{"compound": "o-HfO₂", "space_group": "Pca2₁", "system": "tantalum at the hafnium position complexed with a hydrogen interstitial defect", "method": "PBE0", "remark": "some electrons of Ta_Hf–H_i(-6) may be the host's own; Ta_Hf–H_i(-6) may not be converged; some electrons of Ta_Hf(-5) may be the host's own; Ta_Hf(-5) may not be converged", "binding energy (positive if they attract) (Ta_Hf(-5) + H_i(-1) → Ta_Hf–H_i(-6)) [eV]": 0.10}
{"compound": "monoclinic ZrO₂", "system": "strontium at the zirconium position complexed with a fluorine interstitial defect", "method": "r²SCAN", "remark": "Sr_Zr–F_i(-1) can rearrange into a lower defect; the host may rearrange around Sr_Zr–F_i(-1); Sr_Zr–F_i can rearrange into a lower defect; the host may rearrange around Sr_Zr(0); F_i can rearrange into a lower defect", "binding energy (positive if they attract) (Sr_Zr(0) + F_i(-1) → Sr_Zr–F_i(-1)) [eV]": 2.17}